Simulation summary

r²SCAN predicts that Ge on Si's site next to N on Si's site in diamond cubic Si in Fd-3m (charge +1) (remark: such values missed their lab check; one k-point can split like atoms by about 0.3 eV; the frozen core may make Si's shifts 10 to 20% too large) has an initial-state chemical shift of the Si 2p binding energy with respect to the defect-free host, averaged over 3 atoms located 2.6 Å from the center of the defect of 1.38 eV, an initial-state chemical shift of the Si 2p binding energy with respect to the defect-free host, averaged over 3 atoms located 3.1 Å from the center of the defect of 0.45 eV, an initial-state chemical shift of the Si 2p binding energy with respect to the defect-free host, averaged over 5 atoms located 3.9 Å from the center of the defect of 0.38 eV, an initial-state chemical shift of the Si 2p binding energy with respect to the defect-free host, averaged over 2 atoms located 4.6 Å from the center of the defect of 0.30 eV and a Si 2p EB(defective) − EB(pristine) in the initial-state picture for an atom 4.7 Å from the defect centre of 0.30 eV.